BN in Fmm2, -3.6% (010) biaxial strain by GFN1-xTB (tight binding) -> lowest optical phonon at the zone centre (negative if imaginary) 571.9 cm⁻¹
wurtzite InP in P63mc, +1.5% uniaxial strain along [0001] by PBEsol -> lowest optical phonon at the zone centre (negative if imaginary) 51.87 cm⁻¹
Zr3SrBa2O9 in Pmm2 by rigid-ion Morse (force field) (remark: doubtful) -> lowest optical phonon at the zone centre (negative if imaginary) 69.77 cm⁻¹
Hf2CaBaO6 in P4/mmm by MACE-MPA-0 (machine-learned potential) -> lowest optical phonon at the zone centre (negative if imaginary) -133.3 cm⁻¹
tetragonal ZrO2, +2.4% uniaxial deformation along [001] by PBEsol -> lowest optical phonon at the zone centre (negative if imaginary) 97.15 cm⁻¹
TiZrHf2O8 in C222, +1.5% (001) biaxial strain by PBEsol -> lowest optical phonon at the zone centre (negative if imaginary) 100.2 cm⁻¹
NbAs2 in I4/mmm, fixed NbSi2 cell by PBE -> lowest optical phonon at the zone centre (negative if imaginary) 209.5 cm⁻¹
PbHfSr2O6 in Fm-3m by r2SCAN+rVV10 -> lowest optical phonon at the zone centre (negative if imaginary) -188.6 cm⁻¹
PbScPBr2 in P-6m2, 1.5 GPa by r2SCAN+rVV10 -> lowest optical phonon at the zone centre (negative if imaginary) -105.8 cm⁻¹
Ga5AlP4As2 in P3m1 by PBE -> lowest optical phonon at the zone centre (negative if imaginary) 41.57 cm⁻¹
HfTe2, sheet, +2% biaxial strain in its plane by PBE -> lowest optical phonon at the zone centre (negative if imaginary) 80.51 cm⁻¹
Li4In2GaSb in R-3m by MACE-MPA-0 (machine-learned potential) -> lowest optical phonon at the zone centre (negative if imaginary) 38.24 cm⁻¹
GaInN2 in P3m1 by PET-OMAD-S (machine-learned potential) -> lowest optical phonon at the zone centre (negative if imaginary) 64.53 cm⁻¹
Sn2GeSiO8 in C2 by MACE-MPA-0+D3(BJ) (machine-learned potential) -> lowest optical phonon at the zone centre (negative if imaginary) 66.89 cm⁻¹
Ca2NCl in R-3m, -3% uniaxial strain along [0001], other dimensions held by PBEsol -> lowest optical phonon at the zone centre (negative if imaginary) 149.5 cm⁻¹, mean electronic relative permittivity 4.836
cubic Al3Ti by MACE-MPA-0 (machine-learned potential) -> lowest optical phonon at the zone centre (negative if imaginary) 230.3 cm⁻¹
MoSeTe, two-dimensional crystal, ε_biax = +1.5% in plane by PET-MAD-S 1.6 (machine-learned potential) -> lowest optical phonon at the zone centre (negative if imaginary) 128.3 cm⁻¹
Al3NiPtIr in P4mm by MACE-MPA-0 (machine-learned potential) -> lowest optical phonon at the zone centre (negative if imaginary) 64.14 cm⁻¹
LiBeAs in P4/nmm, -2% uniaxial strain along [100] by PET-OMat-S (machine-learned potential) -> lowest optical phonon at the zone centre (negative if imaginary) 119.0 cm⁻¹
α-quartz SiO2, biaxially strained by +2% in the (0001) plane, cell otherwise fixed by PBEsol -> lowest optical phonon at the zone centre (negative if imaginary) 107.3 cm⁻¹
Cu2ClBr in Amm2 by GFN1-xTB (tight binding) (remark: doubtful: it relaxed to a cell whose proportions differ from the given one's by over 8%) -> lowest optical phonon at the zone centre (negative if imaginary) 46.25 cm⁻¹
BiRuO3 in R3c by PBE -> lowest optical phonon at the zone centre (negative if imaginary) 73.48 cm⁻¹
CsBrF6 in R-3, -2.25% uniaxial deformation along [0001], cell otherwise fixed by PBEsol -> lowest optical phonon at the zone centre (negative if imaginary) 45.37 cm⁻¹, mean electronic relative permittivity 2.435, long-wavelength refractive index (mean over directions) 1.560, birefringence (extraordinary less ordinary index) 0.028
SiSn in P63mc by PBEsol -> lowest optical phonon at the zone centre (negative if imaginary) 48.23 cm⁻¹
CsLaS2 in R-3m, +2% biaxial strain in the (0001) plane by PBE -> lowest optical phonon at the zone centre (negative if imaginary) 53.96 cm⁻¹
GeTiO4 in F-43m, -4.5% biaxial strain in the (001) plane by PBE (remark: doubtful) -> lowest optical phonon at the zone centre (negative if imaginary) -110.6 cm⁻¹
D03 Fe3Si by PBEsol -> lowest optical phonon at the zone centre (negative if imaginary) 262.4 cm⁻¹
cubic NbKO3, biaxially strained by +2% in the (001) plane, cell otherwise fixed by PBEsol -> lowest optical phonon at the zone centre (negative if imaginary) -286.1 cm⁻¹
TiZrMn2O6 in R3 by rigid-ion Morse (force field) -> lowest optical phonon at the zone centre (negative if imaginary) 162.9 cm⁻¹
InSbSeTe2, two-dimensional crystal, ε_biax = +3% in plane by PET-MAD-S 1.6+D3(BJ) (machine-learned potential) -> lowest optical phonon at the zone centre (negative if imaginary) -25.95 cm⁻¹
3R-MoSe2 in R3m, +1.5% biaxial strain in the (0001) plane by rev-vdW-DF2 -> lowest optical phonon at the zone centre (negative if imaginary) 161.0 cm⁻¹
NiPtIr2 in Pmmm by PET-OMat-S (machine-learned potential) -> lowest optical phonon at the zone centre (negative if imaginary) 93.13 cm⁻¹